compound	space group	case	method	remark	surface energy σ [J/m^2]
monoclinic AgCu9 (100)	#12	slab thickness = 4.0 Å	PBEsol	-	1.94
monoclinic Rb2TcBr2I4 (110)	#12	slab thickness = 12.3 Å	rVV10	doubtful: it includes the strain energy of another functional's geometry	0.19
Ti4CuBi2	I4/mcm	(101) surface, 4.4 Å film	PBEsol	-	1.44
monoclinic MgRuO4 (001)	#13	slab thickness = 5.0 Å	optB86b-vdW	doubtful: it includes the strain energy of another functional's geometry	1.23
In3NSb2	I-4m2	(100) surface, 4.2 Å film	r2SCAN+D3(BJ)-ATM	-	0.44
triclinic CaNbO4 (110)	#2	slab thickness = 11.2 Å	PBEsol	-	0.59
tetragonal Hf5TaFe4 (101)	#123	slab thickness = 9.2 Å	optB88-vdW	doubtful: it includes the strain energy of another functional's geometry	2.89
orthorhombic Ba2ZnAl2 (010)	#71	slab thickness = 10.3 Å	HSE06	doubtful: it includes the strain energy of another functional's geometry	0.72